When a Si atom (bonded to 3 O at 1.58 to 1.59 Å; 2.0 Å from the defect's centre; 5.5 Å into the amorphous SiO2 from the interface) at an O vacancy (charge +2; 5.4 Å into the amorphous SiO2 from the interface) in a stack of SiO2 film on (1-100)-oriented 4H-SiC is calculated with HSE (remark: one small model of the interface), the q_IAO(Si) in the ground state is 1.91 e.
When diffusion of the pair of substitutional P and a vacancy on Co sites along the Σ5 (310)[001] symmetric tilt grain boundary in fluorite CoSi2 is calculated with r²SCAN (remark: not checked against measurements; the defect's lowest form includes an antisite, and might come apart), the segregation energy relative to the same defect in bulk CoSi2 (negative = favourable) is -2.96 eV.
We ran r²SCAN on antipolar orthorhombic Pbca ZrO2 with 1.56% uncompensated O vacancies on the O sites (clamped to the polar phase's (001) plane at -2% biaxial strain, in its own lowest orientation, Zr32O63 cell) (remark: not checked against measurements) and found that its min(a_pc, b_pc, c_pc) is 4.971 Å, its pseudocubic lattice parameter b_pc, with a_pc ≤ b_pc ≤ c_pc is 5.178 Å and its largest pseudocubic lattice parameter is 5.273 Å.
We ran r²SCAN on the recoil ejection of O from the surface of Cl-covered monoclinic HfO2(-111) with 2.3 terminal (on-top) and 6.9 bridging Cl per nm² (kick 25° from the outward normal at a random open azimuth to the O atom, which has 3 O-Hf bonds to the surface and lies 2.20 Å below the highest atom, 1.31 nm² cell at 0 K) and found that its average O-Hf bond length to the surface before the kick is 2.03 Å, its QTAIM charge of the kicked O atom prior to the kick is -1.25 e and its average net atomic charge (Bader) per Hf atom bonded to it before the recoil is applied is 2.57 e.
When an ordered monolayer of the phosphonic acid C7H9O3P (R-PO(OH)2 → RPO3H* + H*, R = benzyl, H* on a surface anion) on pristine AlN(10-10) (2.59 molecules per nm², 2 per cell) is calculated with BEEF-vdW on rev-vdW-DF2 geometries (remark: not checked against measurements; protons moved, so the layer isn't quite the equation's product), the ΔE_rxn per molecule (vs uncoated surface + gas, negative if favourable) is -6.47 eV.
We ran r2SCAN+rVV10 on the reaction O-InMe(dmp)* + H2O → O-In(OH)(dmp)* + CH4 (co-reactant's ligand exchange; following O-H* + InMe2(dmp) → O-InMe(dmp)* + CH4; the grafted In is bonded to two OH of the surface; dmp = 3-dimethylaminopropyl) on hydroxylated β-Ga2O3 substrate, (010) face, OH site density 5.8 nm^-2 (terminal) and 5.8 nm^-2 (bridging) (1.37 nm² cell) (remark: not checked against measurements) and found that its energy of adsorption before reaction, with negative values for bound states is -0.91 eV, its E(separated products) − E(separated reactants) is -0.83 eV, its reaction energy at the most stable site found, from separated reactants to separated products is -1.91 eV, its energy change from separated reactants to products still adsorbed on the surface is -1.05 eV and its energy needed to release the adsorbed product into the gas phase is 0.22 eV.
We ran r²SCAN on polar orthorhombic HfO2 (space group 29) with cation-site Ho at 12.5% and compensating O vacancies on 3.12% of the O sublattice (stress-free, one quasi-random Hf28Ho4O62 cell, single domain, axis 1 the long one and 3 along the polarization as counted from fluorite) (remark: not checked against measurements) and found that its d33 is -0.8 pm/V, its d31 is -0.1 pm/V, its d32 is -2.4 pm/V, its d15 is 1.6 pm/V, its d24 is 8.0 pm/V and its clamped-film piezoelectric coefficient d33,f along c is -1.63 pm/V.
We ran HSE06 on r2SCAN+rVV10 geometries on a vacant O site at the (110)-oriented 180° domain wall in tetragonal-phase PbTiO3 (with a and b clamped to SrTiO3, charge +2, defect at (0.5, 0.5, 0) of the non-polar parent's cell, one defect per 91 Å² of wall) (remark: not checked against measurements; uncorrected for its images' field, which can attract the wall; may not be converged with the cell's length) and found that its activation energy of the single wall step that crosses the defect, taken in the easier direction is 0.047 eV, its harder-direction activation barrier for a domain-wall step across the defect is 0.048 eV, its overall energy barrier for the domain wall to pass the defect, easier direction is 0.729 eV and its overall barrier to wall passage through the defect, higher-barrier direction is 0.731 eV.
When Zn2SnO4 (P4122) with 12.5% Ga substitution for Zn (3.1×10²¹ cm⁻³) (periodic array of neutral dopants, site beside 6 O, at the undoped r2SCAN lattice, site symmetry 2, no spin-orbit coupling) is calculated with TASK on r2SCAN geometries (remark: not checked against measurements; another form is close in energy, and other methods may prefer it), the band velocity renormalization v/v_undoped at the Fermi surface (corrected for Brillouin-zone folding) is 1, the fraction of spectral weight remaining in the unfolded band at the Fermi surface (FS) is 98 %, the fraction of the band's weight on gallium at the Fermi surface is 2.9 % and the projected weight of the undoped band on the atom to be replaced, at the Fermi surface is 1.6 %.
When ZrCl4 on clean 4H-SiC(11-20) (coverage 0.93 per nm², intact) is calculated with r2SCAN+rVV10 (remark: this method missed its lab check), the adsorption energy (negative if bound) is -3.09 eV.
We ran HSE on an ordinary Si-Si bond with one extra F, near the interface of Si4O5N2 with Si(001) (0.1 Å into the amorphous Si4O5N2 from interface 2) (remark: one site in one model; a lower state of another sort isn't counted; not checked against measurements) and found that its binding energy referenced to a single F atom in vacuum (p-type limit with E_F at the Si VBM, positive for exothermic binding) is 4.07 eV.
When the (001) surface of anatase TiO2, initially clean, following adsorption of 7.0 HCl nm⁻² (1.28 nm² cell) is calculated with r2SCAN+rVV10 (remark: a rebuilt layer, which a real surface needn't reach; the starting surface has a lower form), the HOMO level of the slab's upper half relative to vacuum is -8.02 eV and the conduction band edge of the slab's upper half on the absolute (vacuum) scale is -5.39 eV.
We ran harmonic transition-state theory on rev-vdW-DF2 on CH3C(O)2CHC(CH2)O* → CH3C(O)2CHC(CH)O* + H* on Ir(100) (remark: this method missed its lab check on barriers) and found that its base-10 logarithm of the forward reaction rate constant in s⁻¹ at 200 °C is 7.6, its base-10 logarithm of the forward reaction rate constant in s⁻¹ at 300 °C is 8.6, its base-10 logarithm of the forward reaction rate constant in s⁻¹ at 400 °C is 9.3 and its log10(k_rev/s⁻¹) at 300 °C, per site at unit coverages is 7.0.
We ran ωB97M-V/SMD//B3LYP-D4 on the aqueous cleavage of the Ge-Si bond of Ge(SiH3)2(OH)-SiH3 (a cluster model of SiGe) by NH2O⁻ (3 further explicit waters, etchant at 1 mol/L, associative path) (remark: this method missed its lab check; ωB97M-V's barriers for Ge and SiGe are far above those from measured etch rates) and found that its free energy of activation ΔG_act (25 °C, max. rise from reactants or any prior minimum) is 85.0 kJ mol⁻¹, its common logarithm of the transition-state theory (TST) rate per bond per second in 1 molar etchant at 25 °C is -2.1 and its Eyring log(k_2/M⁻¹ s⁻¹) per bond at 25 °C and infinite dilution is -2.1.
We ran r²SCAN on P21/c Hf0.5Zr0.5O2 with 6.25% of the cations replaced by La and 6.25% by Ta (clamped to the polar phase's (001) plane at 0% biaxial strain, in its own lowest orientation, one quasi-random Hf14Zr14La2Ta2O64 cell) (remark: not checked against measurements) and found that its relative energy (polar Pca2_1 film = 0) is -28.6 meV per formula unit.
When gaseous InF(NH2)2 (name: diamidofluoroindium) is calculated with G0W0@ωB97X-D3(BJ)//ωB97X-D3(BJ), the E_B of occupied level 1 (numbered from the HOMO, degenerate levels grouped) is 10.0 eV.
We ran HSE06 on r2SCAN+rVV10 geometries on Ba/W co-doped orthorhombic Pbcn HfO2 with 3.12% Ba and 3.12% W on the cation sites (stress-free, one quasi-random Hf30BaWO64 cell) (remark: not checked against measurements) and found that its calculated energy band gap (counting any defect levels) is 4.29 eV.
When the reaction acac* → CH3C(CH)O* + CH3CO* on Al-terminated NiAl(100) (acac: acetylacetonate) is calculated with RPBE//rev-vdW-DF2 (remark: not checked against measurements), the ΔE_rxn (species adsorbed separately) is -0.87 eV.
We ran DFT-LDA on HfO2 + 9.38 at.% Sc + 9.38 at.% V (cation basis), orthorhombic Pbca, antipolar (stress-free, one quasi-random Hf26Sc3V3O64 cell) (remark: not checked against measurements) and found that its energy relative to the polar o-phase (Pca2_1) is -3.1 meV per formula unit.
When a Ga atom (bonded to 5 O; 3.38 Å from the defect) at an O vacancy (charge +2; the missing O was bonded to 3 Ga; nearest metals Ga at 2.0 Å, Ga at 2.0 Å, Ga at 2.3 Å, Ga at 2.8 Å and Ga at 3.0 Å) in amorphous In-Ga-O with In:Ga = 1:5 is calculated with r²SCAN (remark: such values missed their lab check; a learned potential made the glass), the ⁷¹Ga quadrupole coupling C_Q (eQV_zz/h) is 22.1 MHz and the EFG asymmetry parameter η is 0.19.
When a freestanding Hf0.5Zr0.5O2 membrane with (101) faces and 5 cation layers, derived from the tetragonal P42/nmc polymorph (indexed on a 3.6 × 3.6 × 5.2 Å cell, Hf and Zr in alternate planes, with 4 × (O added as a peroxide) on each face per 45 Å² cell) is calculated with LDA on r2SCAN+rVV10 geometries (remark: not checked against measurements; it may have no barrier to the lower form; only metastable), the surface energy per unit area (mean of both faces, relative to the crystal and free O2 at 0 K) is 1.57 J/m², the total energy referenced to the bulk monoclinic (P21/c) crystal and isolated O2 molecules at T = 0 K is 527.0 meV per cation and the size of the vacuum-level shift from one face to the other is 0.05 eV.
When the transition state in the aqueous oxidation of the Si-H bond of Si-H on the dimer of a nine-atom cage cut from Si(100) and capped with H (a cluster model of silicon) by H2SO5 (3 further explicit waters, etchant at 1 mol/L, its parts already together, one-step oxidation; at this point: Si-O forms, H-O forms, Si-H breaks, O-O breaks and H transfer) is calculated with ωB97M-V/SMD//B3LYP-D4 (remark: probably too high, as this functional overestimates saddles with a long O-O bond), the Si–H(leaving group) Wiberg bond index is 0.66, the intrinsic atomic orbital (IAO) charge on the Si center is 0.07 e, the q_IAO(leaving H) is 0.02 e and the WBI of the forming Si–O bond is 0.10.
When the transition state of the gas-phase reaction CoCp(CO)2 + Si(OCH3)(OSiH3)3 → Co(CH3O)(CO)2 + Si(OSiH3)3(cyclo[CHCHCHCHCH]) (singlet path, step 1 of 2; second reactant: a molecular model of a methoxy group; surface modeled: silica) is calculated with ωB97X-D3(BJ), the Co–C distance (bond broken in the reaction) is 2.07 Å, the Co-C Mayer bond order (bond broken by the reaction) is 2.08, the Si–O distance (bond broken in the reaction) is 1.70 Å, the Si-O Mayer bond order (bond broken by the reaction) is 0.92, the Co–O separation for the bond created by the reaction is 2.25 Å and the bond order (Mayer) of the Co–O bond formed on going from reactants to products is 0.14.
We ran optB88-vdW//rev-vdW-DF2 on the dissociation of Ru(acac)3* into Ru(acac)2* and acac* on Ru(10-15) with 10.6 preadsorbed B atoms per nm² (1.69 nm² cell, acac: acetylacetonate) (remark: the same calculation in rev-vdW-DF2 missed its lab check on clean surfaces' barriers; the surface itself rearranges; the program warned about an electronic state; the search may have missed a lower arrangement of the layer; DFT didn't follow the whole path) and found that its activation energy from the adsorbed reactant is 0.68 eV.
When the band of the antisymmetric deformation of CH3 bonded to O (6 modes per cell) at the reacting site before the step O-H* + O-Hf(OMe)3* → (O)2Hf(OMe)2* + MeOH (earlier: Hf(OMe)4 monomer binds at O-H and loses OMe as MeOH) on amorphous SiO2 surface with 4.1 OH groups per nm² (1.5 nm² cell) is calculated with rev-vdW-DF2 (remark: such values missed their lab check in r2SCAN+rVV10; one small patch, and a learned potential made the glass), the intensity-weighted mean harmonic frequency is 1440 cm-1.
We ran r²SCAN on an O atom (bonded to 2 In, 1 Ga and 1 Zn; 3.64 Å from the defect) at interstitial H (charge +1; as a hydroxyl; nearest metals Zn at 2.6 Å, Ga at 2.8 Å, In at 2.8 Å, In at 2.8 Å and Ga at 2.9 Å) in non-crystalline In–Ga–Zn oxide with [In]:[Ga]:[Zn] = 2:1:3 (remark: not checked against measurements; a learned potential made the glass; includes a lasting rearrangement of the glass; without the cell's charged background, about 0.2 eV higher per unit of positive charge; with the core hole its sign may differ) and found that its ΔE_B(O 1s, initial state) with respect to the pristine-film O average is -0.37 eV and its initial-state chemical shift of the O 1s XPS binding energy from the same atom's defect-free value is -0.33 eV.
When an O atom (bonded to 4 In; 3.00 Å from the defect) at interstitial H (charge -1; as a hydroxyl; nearest metals In at 2.5 Å, In at 2.6 Å, In at 2.8 Å, In at 2.9 Å and In at 3.3 Å) in In2O3 with an amorphous structure is calculated with LAK on r2SCAN geometries (remark: such values missed their lab check; a learned potential made the glass; it may ionize in a larger cell; metals trap two of the electrons, and in HSE06 such forms are almost never as stable as charge +1), the oxygen-17 quadrupolar coupling C_Q is -2.17 MHz.
When N_O in amorphous In-Ga-Zn-O (In:Ga:Zn = 2:3:1) is calculated with DD-PBE0 (remark: a learned potential made the glass; not checked against measurements, and a related check on crystals missed), the σ of ε(+1/-1) over sites is 0.29 eV.
When a shorted capacitor of wurtzite Al0.67Sc0.33N (0001) between Mo(110) electrodes (8 cation planes thick, ordered alloy with zigzag chains of the rarer cation, bcc Mo strained to fit the film, abrupt single-domain model, with Sc in place of all the outermost cations at its top interface, polarized away from the top interface) is calculated with LDA on r2SCAN+rVV10 geometries (remark: not checked against measurements; carriers spilled into the film in r2SCAN+rVV10, so barriers and fields reflect a pinned band edge, not the interface), the electric field in the film perpendicular to the interfaces (positive in the polarisation direction) is 10.0 MV/cm.
When the W/o-HfO2/W stack in short circuit ((001)-oriented Pca2_1 film, (110)-oriented metal) (8 cation planes thick, bcc W strained to fit the film, abrupt single-domain model, polarization counted from cubic fluorite, with 1/2 O removed and 1/2 N added for each outermost cation at its top interface, polarized toward the top interface, planes counted from the interface that the polarization points away from) is calculated with r2SCAN+rVV10 (remark: not checked against measurements), the DOS(E_F) of cation plane 1 is 0.11 per eV per cation, the DOS(E_F) of cation plane 2 is 0.0063 per eV per cation, the DOS(E_F) of cation plane 3 is 0.00036 per eV per cation, the DOS(E_F) of cation plane 4 is 3e-05 per eV per cation, the DOS(E_F) of cation plane 5 is 6.8e-05 per eV per cation and the DOS(E_F) of cation plane 6 is 0.0011 per eV per cation.
When Ni_B in c-BN (net spin 2 μB at charge -1 and 1 μB at charge -2) is calculated with DD-r2SCAN, the (2-/1-) defect level above the top of the valence band is 5.76 eV and the (2-/1-) defect level below the bottom of the conduction band is 0.92 eV.
We ran PBE0-D3(BJ) on r2SCAN+rVV10 geometries on the reaction Zn-O + H2O → Zn-OH + H-O of one molecule with one Zn-O bond in amorphous-phase ZnSnO3 (lowest found in a search over such bonds) (remark: the same calculation in r2SCAN+rVV10 missed its lab check on reaction energies; a learned potential made the glass; the search is unsure in glasses with a metal; the attacked bond doesn't fully break) and found that its reaction energy relative to the gas-phase molecule and the pristine glass (negative = exothermic) is -0.15 eV.